Computed values

We ran HSE06 hybrid DFT on a Zr self-interstitial in monoclinic zirconia (P21/c, no. 14) (charge +1, spin 1/2, about C1 symmetry, nucleus: Zr with 7 O at 2.13 to 2.29 Å and 1 Zr at 2.76 Å, 2.76 Å from the atom with the most spin) (remark: hardly checked against measurements for such a metal; much of the isotropic part may be the PAW potential's error; the isotropic part is numerically unsure by about 3 MHz; the orbital term is left out, and may be large; the isotropic part lacks core polarization) and found that its isotropic hyperfine parameter a for zirconium-91 is -13.8 MHz.